{"compound": "orthorhombic AgCuS", "space_group": "Pnma", "method": "r2SCAN", "formation energy per atom [eV/atom]": -0.19}
{"compound": "triclinic Y11ScPd2Ni2", "space_group": "P1", "system": "near configuration", "method": "PBEsol", "pair interaction energy (negative = attractive) [eV]": -0.071}
{"compound": "monoclinic LiSc2RuO6", "space_group": "P21/c", "system": "titanium dopant on a scandium site, 1-in-8 replacement", "method": "HSEsol", "remark": "not the ground state", "calculated HOMO-LUMO energy gap ΔE_HL [eV]": 1.101, "total spin moment per cell [μB]": 11, "max. atomic spin moment m_s [μB]": 1.779}
{"compound": "tetragonal LuFe4Al8", "space_group": "I4/mmm", "system": "neutral aluminum-on-iron antisite, 26-atom cell, μ_i = μ_i(pure element)", "method": "PET-OMat-S (machine-learned potential)", "ΔE_f [eV]": 0.78}